Within r2SCAN meta-GGA, the Sc_Si-Si_C associate in 4H-SiC (4H, q = +3, Si site with 4 C at 1.88–1.89 Å and C site with 4 Si at 1.89 Å) is found to have a Bader charge of one Si atom 1.6 Å from the defect center of 2.71 e, an avg. Bader charge (2 C sites, 2.1 Å from defect center) of -2.75 e, a Bader charge of one C atom 2.3 Å from the defect center of -2.72 e, an avg. Bader charge (2 Si sites, 2.9 Å from defect center) of 1.99 e, an avg. Bader charge (2 Si sites, 3.0 Å from defect center) of 2.71 e and a Bader charge of one Si atom 3.1 Å from the defect center of 2.01 e.

The V_O-Hᵢ associate in zircon-type HfSiO₄ (charge -1, atom: Si with 3 O at 1.68 to 1.71 Å, 1.4 Å from the defect) was studied in r2SCAN meta-GGA (remark: the vacancy's electrons may be shared out unevenly), where its Si Bader charge q (ground state) equals 1.94 e and its defect-induced change in the Bader charge on silicon equals -1.25 e.

A surface Si atom (bonded to 2 Si and 4 Ti, and to Si of the adsorbate; 0.1 Å below the adsorbate-free surface's top heavy atom; one of 2 alike) beside reacted SiI4 (split into Si (on Si and Ti) and 4 × I (on Ti)) on bare TiSi₂ (001) substrate (C54 phase) (0.64 nm⁻² coverage) was studied in r²SCAN on r²SCAN+rVV10 geometries (remark: the thin slab distorts; the surface is metastable, as it has a lower form; other products may be lower), where its ground-state q_Bader(Si) equals -0.62 e and its final-state Bader charge of Si, including the core-hole charge equals -1.27 e.

Within r²SCAN on r²SCAN+rVV10 geometries, a surface Si atom (bonded to 3 N, and to Cl of the adsorbate; 0.2 Å below the adsorbate-free surface's top heavy atom) beside reacted SiHCl3 (split into Cl2HSi (on N and Si) and Cl (on Si)) on beta-Si₃N₄ (0001) (clean surface) (0.67 nm⁻² coverage) (remark: the surface is metastable, as it has a lower form; other products may be lower) is found to have a ground-state q_Bader(Si) of 3.04 e and a final-state Bader charge of Si, including the core-hole charge of 2.85 e.